Calculated properties

* isolated neutral Ge–Xe atom pair, lowest electronic state found, relative to the separated-atom limit: scalar-relativistic LDA (remark: not checked against measurements) interaction potential at an internuclear distance of 2.2 Å 1.366 eV, interaction potential at an internuclear distance of 2.4 Å 0.233 eV, interaction potential at an internuclear distance of 2.6 Å -0.245 eV, interaction potential at an internuclear distance of 2.8 Å -0.402 eV, interaction potential at an internuclear distance of 3 Å -0.408 eV
* InGaZnO4 [P2/m, #10], V(O)–Zn(Ga) pair, no cation disorder, O site with first shell of 2 Ga + 2 Zn at mean distance 1.99 Å, net spin moment 1 μB in charge state 0 and 0 μB in charge state -1: HISS + one-dimensional multiphonon theory with HSE06 coupling (remark: one charge is never the lowest (negative U); such values missed their lab check badly, and real capture can be far faster) σn (direct multiphonon, 300 K, q = 0) 5.5e-15 cm²
* Si [Fd-3m, #227], ordered alloy with boron at a site fraction x = 1/8 on the silicon sublattice, neutral Si7B supercell, space group P-43m, (111)[11-2] shear, all other stress components relaxed: RPBE τ_true at shear strain γ = 1.4% 0.50 GPa, τ_true at shear strain γ = 3.5% 1.22 GPa, τ_true at shear strain γ = 7% 2.59 GPa, τ_true at shear strain γ = 10.5% 4.03 GPa, τ_true at shear strain γ = 14% 5.43 GPa, τ_true at shear strain γ = 17.5% 6.60 GPa
* bare NiAl(110), O atom (in C3NiO3; bonded to C; O-C 1.14 Å) of reacted Ni(CO)4 (split into C3NiO3 (on Al and Ni) and CO (on Ni)), coverage 1.08 per nm²: RPBE ΔSCF on r²SCAN+rVV10 geometries (remark: its lab check passed, but had no case like this; other products may be lower; a charge-transfer final state, so the main line may lie higher) O 1s core-level binding energy (CLBE, Fermi-level reference, aligned to one measured peak) 532.80 eV
* the reaction Mo(CH2CHCHCH)* → Mo* + CH2CHCHCH* on Mo(110): optB88-vdW//rev-vdW-DF2 (remark: the same calculation in rev-vdW-DF2 missed its lab check) activation energy from the adsorbed reactant 0.54 eV
* gas-phase dissociative ionization e⁻ + BCl2(dmp) → BCl(dmp)⁺ + Cl + 2 e⁻, dmp: 3-dimethylaminopropyl: r²SCAN-D4//ωB97X-D3(BJ) (remark: not checked against measurements) 0 K thermochemical threshold energy 9.62 eV
* gallium zinc oxide (amorphous, 1 Ga per 1 Zn), Ga atom (bonded to 4 O at 1.84 to 1.98 Å), pristine, quenched model 2: HSE06 on r²SCAN geometries (remark: such values missed their lab check; a learned potential made the glass) ⁷¹Ga quadrupole coupling C_Q (eQV_zz/h) 25.4 MHz
* gaseous GeHI⁺, doublet, cation of: iodogermylene: ωB97X-D3(BJ) zero point energy (ZPE) 0.176 eV
* beta-Si3N4, H(i)–Al(Si) pair, lowest-energy configuration for each charge state: HSE06 (remark: the pair may not be bound; not checked against measurements) (0/-2) CTL above the VBM 4.02 eV, rate of change with pressure of ET − EV for the (0/-2) level 9 meV/GPa, pressure derivative of the (0/-2) level depth below the conduction-band minimum 5 meV/GPa
* Zr3O [P6322], r2SCAN structure: LAK specific Sharvin conductance, (0001) plane 0.468 ×10¹⁵ S/m², specific Sharvin conductance, (10-10) plane 0.223 ×10¹⁵ S/m², specific Sharvin conductance, (11-20) plane 0.225 ×10¹⁵ S/m², specific Sharvin conductance, (10-11) plane 0.387 ×10¹⁵ S/m²
* aqueous cleavage of the Si-H bond of Si(NH2)3-H (a cluster model of hydrogen-rich nitride or polysilazane) by water, associative pathway in pure water, 3 extra explicit H2O: r²SCAN-D4/SMD//B3LYP-D4 (remark: this method missed its lab check) relative Gibbs energy of IM3 at 25 °C (bond broken, new group bound to the center, separated reactants = 0) -25.8 kJ/mol, TS4 Gibbs energy ΔG referenced to the separate reactants at 25 °C (transfer of hydrogen) -25.2 kJ/mol, Gibbs energy ΔG of the post-reactive complex relative to the reactants at infinite separation (25 °C) -115.3 kJ/mol
* bare (-111)-oriented monoclinic HfO2 surface, one impact of a neutral 35 eV Ar atom, incident along the normal, aimed at a point 0.1 Å from the highest Hf atom, on a line that passes 1.69 Å from O at the top and 0.10 Å from Hf 0.9 Å below the top, slab at 0 K, at the moment of the greatest force on the projectile: r2SCAN (remark: not checked against measurements; one trajectory, not a mean) potential energy relative to the slab at rest and the projectile at infinity 28.75 eV
* hydroxylated α-Al2O3(0001) with 15.3 bridging OH/nm², reaction O-H* + SiH2Cl2 → O-SiH2Cl* + HCl (first ligand exchange), lateral cell area of 1.37 nm²: transition-state theory on r²SCAN+rVV10 (remark: this method missed its lab check on barriers; the products lie above the transition state) lg(k/s⁻¹), adsorbed state → TS, at 300 °C 10.4, lg(k/s⁻¹), adsorbed state → TS, at 400 °C 10.7
* H-precovered 4H-SiC(0001) surface with bilayer steps, bare only where the reaction needs open sites, reaction SiCl3CH3(g) → SiCl2CH3* + Cl* (dissociative adsorption; SiCl2CH3 goes to the C atom and Cl to the Si atom) at an atom of a step's edge and the lower terrace's nearest (bare C and bare Si), lateral cell area of 2.62 nm²: r²SCAN+rVV10 (remark: this method missed its lab check on barriers) Ea (relative to the adsorbed state) 0.12 eV, TS energy vs. separated reactants -0.35 eV, reverse reaction barrier 1.90 eV, overall barrier height, largest energy difference between any state and a later, higher one 0.12 eV
* (0001) surface of rhenium carrying 1.0 O per nm² on the terrace, etch step *ReO2 + *O → ReO3(g) (the Re is an adatom, and takes O from the terrace), A = 1.05 nm² per surface cell: rev-vdW-DF2//r²SCAN+rVV10 (remark: not checked against measurements) E_rxn to the adsorbed product state 0.69 eV, ΔE_rxn with the product adsorbed in its lowest-energy form found 0.71 eV
* IrAl(110)/C/IrAl(110) sandwich (CsCl-type IrAl, 7.9 C atoms per nm²), lower layer first, close-packed rows parallel: r2SCAN (remark: an idealized interface; a lower structure may exist) net Bader charge of the C normalized to interface area -5.4 e/nm²
* N interstitial at the Σ5 (210)/[001] symmetric tilt GB in Cu3Au-type Al3Sc, area per solute atom of 1.12 nm²: RPBE (remark: not checked against measurements) solute-induced change in the work of separation per solute atom in the Rice-Wang model, lowest-energy site on either fracture surface (negative = embrittling) -0.61 eV
* BaRh2B2 [I4/mmm, #139], r²SCAN geometry: HSE06 + Boltzmann transport with a constant mean free path (remark: not checked against measurements) orbital MR (B ⊥ I, Bλ = 100 T nm, three-axis average) 2.8 %, orbital MR (B ⊥ I, Bλ = 1000 T nm, three-axis average) 80 %, longitudinal orbital magnetoresistance Δρ/ρ at Bℓ = 100 T nm, averaged over three axes 0.92 %, longitudinal orbital magnetoresistance Δρ/ρ at Bℓ = 1000 T nm, averaged over three axes 13 %
* AlHCl2 on Al/Co-terminated CoAl(110): detailed balance with unit sticking on r²SCAN+rVV10//rev-vdW-DF2 (remark: the same calculation in rev-vdW-DF2 missed its lab check on binding energies; the slab's lower magnetic state isn't used) lg(k_des/s⁻¹) at T = 200 °C -15.3, lg(k_des/s⁻¹) at T = 300 °C -9.8, lg(k_des/s⁻¹) at T = 400 °C -6.0
* MoCl4 + O⁻ channel of DEA to gaseous MoOCl4: r²SCAN-D4//ωB97X-D3(BJ) (remark: not checked against measurements) 0 K thermochemical threshold energy 3.49 eV
* wurtzite Al0.67Sc0.33N doped with 16.7% Ga on the cation sites, (0001) film, εxx = εyy = +2%, single SQS cell (Al24Sc16Ga8N48): PBEsol (remark: the same calculation in r2SCAN+rVV10 missed its lab check) electronic dielectric constant in the basal plane 5.67, ε∞,∥ 6.03
* gas-phase ion-pair formation e⁻ + Si(NiPr2) → Si⁻ + NiPr2⁺ (rearranged) + e⁻: PBE0-D3(BJ)//ωB97X-D3(BJ) (remark: not checked against measurements) 0 K thermochemical threshold energy 7.54 eV
* gas-phase dissociation Ga(allyl)Me2 → Ga(allyl)Me + CH3: B2GP-PLYP-D3(BJ)//ωB97X-D3(BJ) (remark: not checked against measurements) D_0 3.13 eV
* bare TiN(100), reaction MoCl5 → MoCl4* + Cl* at a full inhibitor layer of butyltrihydroxysilane (bound by Si(nBu)(OH)3 → SiC4H11O3* + ½ H2; 5.6 per nm²), 1.78 nm² cell: r²SCAN+rVV10 (remark: not checked against measurements; a surface atom is drawn up, over an unknown barrier; from a constrained structure, not a true saddle; the adsorbed precursor is ionized, so this holds only at about one per cell) activation energy Ea referenced to the adsorbed state 4.94 eV